Calculated properties

| crystal | space group | system | theory | remark | result |
|---|---|---|---|---|---|
| clean Ru(0001) surface | - | RuO4 adsorbed on a full inhibitor layer of iodoethane (bound by EtI → C2H4* + I* + ½ H2; 2.5 per nm²), less one molecule per cell,, 1.57 nm² supercell, gas pressure 10 Pa | transition-state theory on r2SCAN+rVV10 | not checked against measurements; with estimated vibrations | log10 of the equilibrium fractional coverage by the intact molecule, ignoring reactions (250 °C) 0.0 |
| Al3Ta | I4/mmm | interstitial Ta, D022 structure | RPBE + dilute-defect thermodynamics | not checked against measurements; a host atom left its site as it relaxed; may not be converged with the cell's size | effective formation energy at low temperature (stoichiometric crystal) 5.04 eV |
| diamond (carbon) | - | substitutional Er | r2SCAN with HSE06 band edges | not converged with the cell's size; an unsure finite-size correction; the host's gap may be too narrow; this method missed its lab check; 4f levels left out | transition level above valence band (+2/+1) 0.34 eV; transition level below conduction band (+2/+1) 4.96 eV |
| a-InGaZnO$_4$ (cooling rate 270 K/ps) | - | Zn atom (bonded to 3 O; 2.97 Å from the defect) at interstitial H (charge +1; as a hydroxyl; nearest metals Ga at 2.5 Å, In at 2.7 Å, Zn at 3.0 Å, In at 3.2 Å and Ga at 3.6 Å) | DFT-r2SCAN | not checked against measurements; a learned potential made the glass; without the cell's charged background, about 0.2 eV higher per unit of positive charge; with the core hole its sign may differ | initial-state Zn 1s binding-energy shift (relative to its element's mean in the defect-free film) 0.35 eV; initial-state Zn 1s binding-energy shift (relative to the same atom without the defect) -0.07 eV |